Calculated properties

We ran r2SCAN on Sr4MgRh3O12 (Im-3m) and found that its interband ε2 (3 eV) is 3.1 and its interband ε2 (5 eV) is 4.4.
We ran r2SCAN on BaCaZn17 (No. 160) and found that its interband ε2 (3 eV) is 13 and its interband ε2 (5 eV) is 3.7.
When Pt3GeBi5 (No. 157) is calculated with r2SCAN+rVV10, the interband ε2 (3 eV) is 17 and the interband ε2 (5 eV) is 6.6.
When Sc2MgIn5 (No. 55) is calculated with r2SCAN, the interband ε2 (3 eV) is 14 and the interband ε2 (5 eV) is 7.1.
When Pd5Cu2Te (I4/mmm) is calculated with r2SCAN, the interband ε2 (0.5 eV) is 94, the interband ε2 (0.75 eV) is 73, the interband ε2 (1 eV) is 49, the interband ε2 (1.25 eV) is 43, the interband ε2 (1.5 eV) is 30 and the interband ε2 (2 eV) is 18.
We ran r2SCAN on Y4CuIn (No. 11) and found that its interband ε2 (0.5 eV) is 55, its interband ε2 (0.75 eV) is 40, its interband ε2 (1 eV) is 36, its interband ε2 (1.25 eV) is 27, its interband ε2 (1.5 eV) is 24 and its interband ε2 (2 eV) is 17.
When Sc2IrPtAl4 (Amm2) is calculated with r2SCAN, the interband ε2 (0.5 eV) is 42, the interband ε2 (0.75 eV) is 34, the interband ε2 (1 eV) is 30, the interband ε2 (1.25 eV) is 25, the interband ε2 (1.5 eV) is 27 and the interband ε2 (2 eV) is 17.
When MgAgIn (No. 107) is calculated with r2SCAN, the interband ε2 (3 eV) is 9.6 and the interband ε2 (5 eV) is 1.5.
We ran r2SCAN on ZrPd6Pt2 (No. 136) and found that its interband ε2 (3 eV) is 19 and its interband ε2 (5 eV) is 6.5.
When Sr2MgPd4P3 (P-4m2) is calculated with r2SCAN, the interband ε2 (0.5 eV) is 54, the interband ε2 (0.75 eV) is 26, the interband ε2 (1 eV) is 23, the interband ε2 (1.25 eV) is 16, the interband ε2 (1.5 eV) is 15 and the interband ε2 (2 eV) is 10.
When Zr6RuPt (No. 139) is calculated with r2SCAN, the interband ε2 (0.5 eV) is 93, the interband ε2 (0.75 eV) is 65, the interband ε2 (1 eV) is 40, the interband ε2 (1.25 eV) is 33, the interband ε2 (1.5 eV) is 30 and the interband ε2 (2 eV) is 26.
When Hf2Ru5B2As (No. 127) is calculated with r2SCAN, the interband ε2 (3 eV) is 22 and the interband ε2 (5 eV) is 13.
When V3FeRu4 (No. 166) is calculated with r2SCAN, the interband ε2 (3 eV) is 38 and the interband ε2 (5 eV) is 11.
When NdAu2In4 (Pnma) is calculated with r2SCAN, the interband ε2 (3 eV) is 17 and the interband ε2 (5 eV) is 4.5.
We ran r2SCAN on Pd7AgP2 (No. 139) and found that its interband ε2 (3 eV) is 13 and its interband ε2 (5 eV) is 5.5.
When Ti4NbIn3 (I4/mmm) is calculated with r2SCAN, the interband ε2 (3 eV) is 15 and the interband ε2 (5 eV) is 11.
When La3RhPd2 (No. 65) is calculated with r2SCAN, the interband ε2 (3 eV) is 10 and the interband ε2 (5 eV) is 9.6.
When HfPt7 (No. 139) is calculated with r2SCAN, the interband ε2 (3 eV) is 15 and the interband ε2 (5 eV) is 9.3.
We ran r2SCAN on Sc2TiTaN4 (No. 10) and found that its interband ε2 (3 eV) is 2.3 and its interband ε2 (5 eV) is 5.2.
When Ta2MnFeIr2Zn2 (No. 115) is calculated with r2SCAN, the interband ε2 (3 eV) is 19 and the interband ε2 (5 eV) is 12.
We ran r2SCAN+rVV10 on K3Tl2PaSe6 (C2/m) and found that its interband ε2 (3 eV) is 2.9 and its interband ε2 (5 eV) is 9.3.
When TiTaTe4 (No. 12) is calculated with r2SCAN+rVV10, the interband ε2 (0.5 eV) is 30, the interband ε2 (0.75 eV) is 20, the interband ε2 (1 eV) is 18, the interband ε2 (1.25 eV) is 12, the interband ε2 (1.5 eV) is 10 and the interband ε2 (2 eV) is 6.0.
When La4Ga2N (I4/mmm) is calculated with r2SCAN, the interband ε2 (3 eV) is 9.6 and the interband ε2 (5 eV) is 6.4.
When In2Al (No. 15) is calculated with r2SCAN, the interband ε2 (0.5 eV) is 199, the interband ε2 (0.75 eV) is 108, the interband ε2 (1 eV) is 80, the interband ε2 (1.25 eV) is 53, the interband ε2 (1.5 eV) is 36 and the interband ε2 (2 eV) is 18.
When ScAu5Zn6 (No. 71) is calculated with r2SCAN, the interband ε2 (0.5 eV) is 107, the interband ε2 (0.75 eV) is 69, the interband ε2 (1 eV) is 46, the interband ε2 (1.25 eV) is 46, the interband ε2 (1.5 eV) is 44 and the interband ε2 (2 eV) is 30.
When CaPb2As2 (No. 166) is calculated with r2SCAN+rVV10, the interband ε2 (0.5 eV) is 1.9, the interband ε2 (0.75 eV) is 2.2, the interband ε2 (1 eV) is 2.5, the interband ε2 (1.25 eV) is 3.5, the interband ε2 (1.5 eV) is 6.6 and the interband ε2 (2 eV) is 8.6.
When Ti2AgAu (No. 51) is calculated with r2SCAN, the interband ε2 (0.5 eV) is 14, the interband ε2 (0.75 eV) is 23, the interband ε2 (1 eV) is 39, the interband ε2 (1.25 eV) is 29, the interband ε2 (1.5 eV) is 30 and the interband ε2 (2 eV) is 28.
We ran r2SCAN on Mo6Co7 (No. 166) and found that its interband ε2 (3 eV) is 26 and its interband ε2 (5 eV) is 11.
When BaZnGe (No. 187) is calculated with r2SCAN, the interband ε2 (0.5 eV) is 5.8, the interband ε2 (0.75 eV) is 1.6, the interband ε2 (1 eV) is 7.5, the interband ε2 (1.25 eV) is 32, the interband ε2 (1.5 eV) is 26 and the interband ε2 (2 eV) is 10.
When NbRh3Ga2 (No. 123) is calculated with r2SCAN, the interband ε2 (3 eV) is 17 and the interband ε2 (5 eV) is 9.7.
When Zr3Ni (No. 63) is calculated with r2SCAN, the interband ε2 (0.5 eV) is 78, the interband ε2 (0.75 eV) is 59, the interband ε2 (1 eV) is 50, the interband ε2 (1.25 eV) is 43, the interband ε2 (1.5 eV) is 37 and the interband ε2 (2 eV) is 24.
When L21 Ru2VGe is calculated with r2SCAN, the interband ε2 (3 eV) is 37 and the interband ε2 (5 eV) is 11.